triclinic PtC10N2H8Br2Cl2 (space group P-1)
functional: r2SCAN+rVV10
absolute value of eQV_zz/h at the bromine nucleus: 581 MHz
highest ν_NQR(Br): 291 MHz
EFG V_zz (Cl): 20.5 ×10²¹ V/m²
η of the EFG at Cl: 0.01
absolute value of eQV_zz/h at the chlorine nucleus: 40.6 MHz
highest ν_NQR(Cl): 20.3 MHz

orthorhombic CsZnAuS2 (space group Cmme)
functional: r2SCAN+rVV10
absolute value of eQV_zz/h at the zinc nucleus: 5.45 MHz
highest ν_NQR(Zn): 1.49 MHz
EFG V_zz (S): 5.79 ×10²¹ V/m²
η of the EFG at S: 0.08
absolute value of eQV_zz/h at the sulfur nucleus: 9.72 MHz
highest ν_NQR(S): 4.86 MHz

tetragonal TaMn2Pd9 (space group P4/mmm)
functional: DFT (r2SCAN)
absolute value of eQV_zz/h at the manganese nucleus: 4.50 MHz
highest ν_NQR(Mn): 1.35 MHz

orthorhombic ScInCl4 (space group Pbcn)
functional: r2SCAN+rVV10
absolute value of eQV_zz/h at the indium nucleus: 67.1 MHz
highest ν_NQR(In): 10.7 MHz

KTlMgBr6 (space group P-31c)
functional: r2SCAN+rVV10
absolute value of eQV_zz/h at the bromine nucleus: 181 MHz
highest ν_NQR(Br): 98.6 MHz

GdCo12B6 (space group R-3m)
functional: DFT (r2SCAN)
absolute value of eQV_zz/h at the boron nucleus: 0.699 MHz
highest ν_NQR(B): 0.374 MHz

tetragonal Sc2Ni4AlGe3 (space group P-4m2)
functional: DFT (r2SCAN)
absolute value of eQV_zz/h at the aluminum nucleus: 5.68 MHz
highest ν_NQR(Al): 1.70 MHz

monoclinic CsTiSbO4 (space group P2_1/m)
functional: r2SCAN+rVV10
absolute value of eQV_zz/h at the titanium nucleus: 7.82 MHz
highest ν_NQR(Ti): 1.65 MHz
EFG V_zz (Sb): -32.9 ×10²¹ V/m²
η of the EFG at Sb: 0.10
absolute value of eQV_zz/h at the antimony nucleus: 432 MHz
highest ν_NQR(Sb): 129 MHz

tetragonal CsMg4BiSb2 (space group P4/mmm)
functional: r2SCAN+rVV10
absolute value of eQV_zz/h at the magnesium nucleus: 8.55 MHz
highest ν_NQR(Mg): 2.52 MHz
EFG V_zz (Bi): 4.95 ×10²¹ V/m²
η of the EFG at Bi: 0.00
absolute value of eQV_zz/h at the bismuth nucleus: 50.5 MHz
highest ν_NQR(Bi): 8.41 MHz

orthorhombic Zr4GaN2 (space group Cmcm)
functional: DFT (r2SCAN)
absolute value of eQV_zz/h at the nitrogen nucleus: 0.530 MHz
highest ν_NQR(N): 0.503 MHz

tetragonal ordered La3In0.5Al0.5 (space group P4/mmm)
functional: DFT (r2SCAN)
absolute value of eQV_zz/h at the aluminum nucleus: 0.730 MHz
highest ν_NQR(Al): 0.219 MHz

hexagonal Sr2Mg6Al3 (space group P-62m)
functional: DFT (r2SCAN)
absolute value of eQV_zz/h at the aluminum nucleus: 3.18 MHz
highest ν_NQR(Al): 0.858 MHz

trigonal Mg2CoBr6 (space group P-31m)
functional: r2SCAN+U+rVV10
absolute value of eQV_zz/h at the cobalt nucleus: 83.4 MHz
highest ν_NQR(Co): 17.9 MHz
EFG V_zz (Br): 5.99 ×10²¹ V/m²
η of the EFG at Br: 0.49
absolute value of eQV_zz/h at the bromine nucleus: 44.7 MHz
highest ν_NQR(Br): 23.2 MHz

Rb2NbF7 (space group C2/c)
functional: DFT (r2SCAN)
absolute value of eQV_zz/h at the niobium nucleus: 57.0 MHz
highest ν_NQR(Nb): 8.70 MHz

orthorhombic Y3InAl (space group Cmcm)
functional: DFT (r2SCAN)
absolute value of eQV_zz/h at the aluminum nucleus: 7.75 MHz
highest ν_NQR(Al): 2.32 MHz

monoclinic CaAl2TeO6 (space group C2/c)
functional: DFT (r2SCAN)
absolute value of eQV_zz/h at the aluminum nucleus: 8.83 MHz
highest ν_NQR(Al): 2.37 MHz
EFG V_zz (Te): -39.0 ×10²¹ V/m²
η of the EFG at Te: 0.53